Simulation summary

formula & space group & system & theory & remark & result \\
\hline
gas-phase dissociative ionization e⁻ + NbF5(PMe3) → NbF4(PMe3) + F⁺ + 2 e⁻ & - & - & r2SCAN-D4//ωB97X-D3(BJ) & not checked against measurements & thermochemical threshold energy at 0 K 23.14 eV \\
α-cristobalite SiO2(101) with a surface Si-CH3 density of 4.9 nm⁻² & - & etch step (*O)3Si(CH3) + HF(g) + NH3(g) → (*O)2SiF(CH3) + *OH + NH3(g) (HF breaking the Si-O back bond, with NH3 as the proton's relay), 1.63 nm² cell & rev-vdW-DF2//r2SCAN+rVV10 & not checked against measurements; a better way to the gas may need less & desorption energy of the gaseous product 0.16 eV \\
NH2NH adsorbed on Ir(111) with a precoverage of 2.9 PF3 nm⁻² & - & 1.03 nm² cell & optB88-vdW//rev-vdW-DF2 & the same calculation in rev-vdW-DF2 missed its lab check on clean surfaces & formation energy (against NH3(g) and H2(g)) 0.40 eV; change in adsorption energy from the clean surface (positive if weaker) -0.01 eV \\
monoclinic HfO2 & P21/c, No. 14 & fluorine–scandium defect pair (F_O–Sc_Hf), charge -1, spin 1/2, on the O site with 3 Hf at a mean 2.08 Å, about C1 symmetry, nucleus: Hf with 7 O at 2.04 to 2.24 Å, 3.54 Å from the atom with the most spin & PBEsol on HSE06 geometries & hardly checked against measurements for such a metal; the orbital term is left out, and may be large; the isotropic part lacks core polarization & isotropic ¹⁷⁷Hf hyperfine coupling a 11.0 MHz; axial ¹⁷⁷Hf hyperfine coupling b (A∥ = a + 2b) -0.37 MHz \\